Calculated properties

GeS2 (Pa-3) was studied in optB88-vdW, where its minimum optical phonon frequency ω_min at the Γ point (imaginary modes negative) equals -43.90 1/cm.
TaMnFe (Amm2, #38) was studied in PET-OMat-S (machine-learned potential), where its minimum optical phonon frequency ω_min at the Γ point (imaginary modes negative) equals 69.38 1/cm.
InGa3AlP5 (R3m) was studied in PET-OMat-S (machine-learned potential), where its minimum optical phonon frequency ω_min at the Γ point (imaginary modes negative) equals 46.94 1/cm.
AgCuCl2 (R-3m, #166) was studied in PBE, where its minimum optical phonon frequency ω_min at the Γ point (imaginary modes negative) equals -67.18 1/cm.